Relaxed structures from a DFT study of the reaction SiH2Cl2* → SiHCl2* + H* on Si-terminated IrSi(011) (axes b < a < c) precovered with 4.4 PF3 per nm²

They can include metastable forms and reference structures, such as a clean host or a free molecule. Learned potentials proposed many of the starting structures, and made any amorphous part.

A slab (F21Ir48P7Si48), relaxed in rev-vdW-DF2 with the first 48 atoms held:
124
Lattice="13.176 0 0 -5.5698 11.9409 0 0 0 25" pbc="T T F"
Si 6.923 2.416 6
Si -0.296 2.818 6
Si 2.237 5.401 6
Si 8.194 5.803 6
Si -2.449 8.386 6
Si 3.507 8.788 6
Si 6.04 11.371 6
Si -1.179 11.774 6
Ir 0.398 0.6 6.788
Ir 4.62 2.107 6.788
Ir 8.888 3.585 6.788
Ir -0.066 5.092 6.788
Ir 4.201 6.571 6.788
Ir 8.423 8.078 6.788
Ir -0.485 9.556 6.788
Ir 3.737 11.063 6.788
Ir 6.696 0.194 7.05
Ir 10.963 1.672 7.05
Ir 2.009 3.179 7.05
Ir 6.277 4.657 7.05
Ir -2.677 6.164 7.05
Ir 1.59 7.643 7.05
Ir 5.812 9.15 7.05
Ir -3.096 10.628 7.05
Si 2.703 0.961 7.837
Si 8.66 1.364 7.837
Si 11.193 3.947 7.837
Si 3.973 4.349 7.837
Si 6.506 6.932 7.837
Si -0.713 7.334 7.837
Si 1.82 9.917 7.837
Si 7.777 10.319 7.837
Si 12.434 0.724 8.916
Si 5.215 1.126 8.916
Si 7.747 3.709 8.916
Si 0.528 4.111 8.916
Si 3.061 6.694 8.916
Si 9.018 7.096 8.916
Si -1.625 9.68 8.916
Si 4.331 10.082 8.916
Ir 10.131 0.415 9.704
Ir 1.222 1.894 9.704
Ir 5.444 3.401 9.704
Ir 9.712 4.879 9.704
Ir 0.758 6.386 9.704
Ir 5.025 7.864 9.704
Ir -3.929 9.371 9.704
Ir 0.339 10.849 9.704
Ir 3.301 0.002 9.895
Ir 7.541 1.505 9.908
Ir -1.38 2.986 9.903
Ir 2.846 4.493 9.909
Ir 7.101 5.966 9.899
Ir -1.837 7.466 9.904
Ir 2.419 8.95 9.904
Ir 6.65 10.452 9.897
Si 3.514 2.278 10.706
Si 9.472 2.679 10.771
Si -1.128 5.229 10.782
Si 4.78 5.663 10.783
Si 7.351 8.21 10.764
Si 0.105 8.625 10.763
Si 2.687 11.189 10.757
Si -4.615 11.65 10.765
Si 6.203 2.484 11.83
Si 8.549 5.143 11.846
Si -3.2 8.413 11.843
Si -0.801 11.05 11.827
Si 5.298 11.422 11.849
Si 0.079 2.143 11.871
Si 1.46 5.46 11.881
Si 3.868 8.098 11.862
Ir 6.88 0.248 12.476
Ir 10.949 1.881 12.516
Ir 6.283 4.86 12.526
Ir -2.508 6.231 12.522
Ir 1.576 7.834 12.543
Ir 5.991 9.216 12.503
Ir -3.115 10.81 12.468
Ir 2.155 3.266 12.564
Ir 4.211 1.302 12.746
Ir 8.294 2.825 13.236
Ir -0.501 4.297 13.196
Ir 3.652 5.836 13.191
Ir 8.016 7.274 13.205
Ir -1.042 8.858 13.193
Ir 3.328 10.252 13.185
Ir 7.454 11.83 13.168
Si 9.125 0.632 13.328
Si 4.445 3.573 13.319
Si 8.227 9.601 13.318
Si 0.983 10.03 13.343
Si 1.917 1.05 13.373
Si 10.305 4.048 13.37
Si -0.284 6.632 13.414
Si 5.671 7.034 13.378
P -1.665 9.384 15.238
P 7.521 2.557 15.297
P 8.341 6.768 15.323
P 3.44 9.792 15.342
P 7.023 11.734 15.337
P -0.397 3.85 15.356
P 3.237 5.719 15.358
F -1.269 10.825 15.742
F 7.182 1.1 15.819
F 6.192 3.234 15.825
F -3.15 9.388 15.795
F 9.788 6.549 15.924
F 0.501 2.725 15.999
F 2.742 4.37 16.019
F 7.663 5.503 15.975
F 4.342 8.662 15.976
F 6.517 10.389 15.999
F 11.587 0.772 16.055
F 11.438 3.516 16.134
F 2.244 6.695 16.094
F 2.096 9.437 16.108
F 0.653 0.006 16.298
F 0.043 5.041 16.295
F 4.487 5.928 16.302
F 3.865 10.973 16.296
F 7.83 7.816 16.384
F -1.02 8.567 16.423
F 8.473 2.964 16.481
